Calculated properties

In4AlBN6 (P3m1), at 4 GPa by CHGNet 0.3.0 (machine-learned potential) → cell volume per atom 13.1 Å³ per atom